NiAs-type RhBi; PW91; calculated band gap: 0.00 eV [measured: band gap = 0 eV (B8_1, a metal, no gap)]
ordered ZnSe0.25S0.25Te0.5 (space group P-42m); HSE06@PBE; calculated band gap: 1.87 eV